SnO2 [No. 154] / GLLB-SC / mean electron mass: 0.40 m_e; vs expt.: SnO2 (P42/mnm): electron mass 0.3 m_e (density-of-states)
BN, 2D sheet, uniaxially strained by +1.2% along a shortest lattice vector / DFT-PBEsol / theoretical band gap: 4.6 eV
MnZnS2 [No. 8], -0.75% isotropic strain within the (001) plane / DFT-PBEsol / volume: 19 Å³/atom
SbNbS4 [No. 82] / DFT-PBEsol / lowest optical phonon at the zone centre (negative if imaginary): -40.48 cm⁻¹